- monoclinic HfO2 [P2_1/c], v_O–W_Hf, charge +1, spin 1/2, on the O site with 4 Hf at a mean 2.20 Å, about C1 symmetry, nucleus: Hf with 7 O at 2.03 to 2.26 Å, 3.55 Å from the atom with the most spin: DD-PBE0 on HSE06 geometries (remark: hardly checked against measurements for such a metal; the isotropic part lacks core polarization) isotropic component of the ¹⁷⁷Hf hyperfine tensor 8.80 MHz, ¹⁷⁷Hf anisotropic hyperfine parameter b (A∥ = a + 2b) 0.54 MHz